Simulation summary

At the r2SCAN+rVV10 level, iridium (100) surface, bare before adsorption, with 6.8 × 10¹⁴ Cl atoms/cm² adsorbed (1.18 nm² surface cell) (remark: from a provisional projection) shows a Cl-Ir ICOHP (avg.), added Cl attached to 2 Ir of -2.47 eV and a mean Cl-Ir bond order (ICOBI) for added Cl bonded to 2 Ir of 0.35.